Simulation summary

Compound  System  Theory  Remark  Change in E_ads with respect to the pristine surface (positive = less strongly bound) [eV]
adsorbed RuCl2(CO)3 on Ru(0001) with preadsorbed Zn at 15.7 atoms/nm²  slab area 1.59 × 10⁻¹⁴ cm² per cell  rev-vdW-DF2  this method missed its lab check on clean surfaces; it may split as it lands; an adsorbed state may be short-lived; the clean surface's cell may differ in width  2.63
OH* on Ir(111) at an EtCp precoverage of 1.2 nm⁻²  slab area 1.61 × 10⁻¹⁴ cm² per cell  optB88-vdW//rev-vdW-DF2  the same calculation in rev-vdW-DF2 missed its lab check on clean surfaces; the clean surface's cell may differ in width  -0.10
Ni(CH2CHCH2)Cp adsorbed on Ni/Si-terminated NiSi(111) precovered with 5.2 Cl per nm²  slab area 1.16 × 10⁻¹⁴ cm² per cell  optB88-vdW//rev-vdW-DF2  the same calculation in rev-vdW-DF2 missed its lab check on clean surfaces; the search may have missed a lower arrangement of the layer; it binds differently on the clean surface  1.18
atomic hydrogen adsorbed on the Mo(110) surface with 2.3 preadsorbed acetylacetonate ligands per nm²  1.75 nm² cell, acac: acetylacetonate  optB88-vdW//rev-vdW-DF2  the same calculation in rev-vdW-DF2 missed its lab check on clean surfaces; the layer has a lower arrangement that the search missed; the clean surface's cell may differ in width  0.16